{"formula": "Nowotny–Juza lithium zinc nitride (110)", "case": "8.6 Å thick layer", "xc": "HSE06@PBE", "valence band maximum below the vacuum level [eV]": 4.75}
{"formula": "Ge2Sb2S5", "sg": "P-3m1", "case": "sheet, 1 layer", "xc": "r2SCAN+rVV10", "conduction band minimum below the vacuum level [eV]": 4.78}
{"formula": "GeSi2N4", "sg": "I-42d", "xc": "PET-OMat-S (machine-learned potential)", "heat of formation [eV/atom]": -0.73}
{"formula": "B2 RuAl", "sg": "Pm-3m", "case": "(110) surface, 8.5 Å film", "xc": "r²SCAN", "remark": "doubtful: it includes the strain energy of another functional's geometry", "specific surface energy [J/m²]": 2.44}
{"formula": "HfTiZr2O8", "sg": "C222", "xc": "r²SCAN", "heat of formation [eV/atom]": -3.60}
{"formula": "rock-salt lithium hydride (110)", "case": "9.9 Å thick layer", "xc": "GGA-PBEsol", "remark": "doubtful", "extent of the slab's atomic coordinates along the surface normal [Å]": 8.457, "minimum nearest-neighbour distance [Å]": 1.897}
{"formula": "ordered WS₁.₂₅Te₀.₇₅", "sg": "Cm", "case": "vanadium replacing W (next to 5 S and 1 Te), 1/8 substitution", "xc": "rev-vdW-DF2", "calculated maximum bandgap in the neighbourhood of the Fermi energy [eV]": 0.500, "calculated gap between the highest occupied and lowest unoccupied levels [eV]": 0.000}
{"formula": "L10 NiPd (110)", "sg": "P4/mmm", "case": "9.4 Å thick layer", "xc": "GGA-PBEsol", "specific surface energy [J/m²]": 2.10}
{"formula": "CuAu-ordered In₀.₅Al₀.₅As", "sg": "P-4m2", "case": "neutral interstitial As (Asᵢ), 32-atom supercell", "xc": "GGA-PBEsol", "remark": "doubtful: the moment doesn't fit the electron count, so bands are partly filled on this k-mesh", "total spin moment ms of the cell [Bohr magnetons]": 0.850, "largest on-site spin moment [Bohr magnetons]": 0.121}
{"formula": "InGaZnO₄ (IGZO)", "sg": "R3m", "case": "(11-20) facet, 5.0 Å thick layer", "xc": "GGA-PBEsol", "conduction band minimum below the vacuum level [eV]": 4.74}
{"formula": "ordered AlP₀.₆As₀.₄", "sg": "Imm2", "xc": "HSE06@PBE", "calculated energy gap [eV]": 2.15}
{"formula": "Ti3AlC2", "sg": "P63/mmc", "case": "Nb substituting for Ti (3-fold site), 5.56% Nb", "xc": "GGA-PBE", "a-axis length [Å]": 3.085, "lattice constant c [Å]": 18.64, "average distance from the dopant site to its 3 nearest neighbors [Å]": 2.118, "change in average atomic volume [%]": 0.306}